With hybrid DFT (HSE06), we obtain for YRuCu (space group Imma) (-2% biaxial strain in the (001) plane) a volume of 16.8 Å³ per atom.
With DFT (r2SCAN), we obtain for Ca1 Cu1 Mg1 (space group P4/nmm) a volume of 23.1 Å³ per atom.
Calculations on Ta3 W2 Zr1 (space group P4/mmm) (uniaxial strain ε = +1% along [001]) with PET-OMAD-S (machine-learned potential) yield a volume of 17.7 Å³ per atom.
With SevenNet-0 (machine-learned potential), we obtain for Al1 Mg2 Pt1 (space group P6₃/mmc) a volume of 17.9 Å³ per atom.
With CHGNet 0.3.0 (machine-learned potential), we obtain for Lu1 O3 Y1 (space group Pnma) a volume of 13.7 Å³ per atom.
Calculations on Al1 As2 Ga2 N1 (space group Cm) with HSE12 yield a volume of 18.1 Å³ per atom.
Calculations on Au1 Be2 (space group Fd3̄m) with hybrid DFT (HSE06) yield a volume of 10.9 Å³ per atom.
Calculations on As2 Cu3 K2 Rb1 (space group R3̄m) with MACE-MPA-0 (machine-learned potential) yield a volume of 26.0 Å³ per atom.
Calculations on ordered In₀.₅Al₀.₅P (space group P4̄m2) with DFT (PBEsol) yield a volume of 22.8 Å³ per atom.
Calculations on Co1 Sb2 (space group I4/mcm) with hybrid DFT (HSE06) yield a volume of 18.6 Å³ per atom.
With HISS, we obtain for C1 N1 Nb2 (space group I4₁/amd) a volume of 10.7 Å³ per atom.
With HISS, we obtain for Cu2 Ge1 (space group Fm3̄m) a volume of 15.1 Å³ per atom.
Calculations on Be4 O7 S1 (space group F4̄3m) with DFT (r2SCAN) yield a volume of 7.8 Å³ per atom.
Calculations on HfTiGa2 (space group P4/mmm) with DFT (r2SCAN) yield a volume of 16.8 Å³ per atom.
Calculations on Al1 Ga1 Te3 (space group Cc) ((100) biaxial strain, ε = -1%) with HSE12s yield a volume of 31.8 Å³ per atom.
With MS2, we obtain for Al1 Ru1 W1 (space group I4mm) a volume of 14.1 Å³ per atom.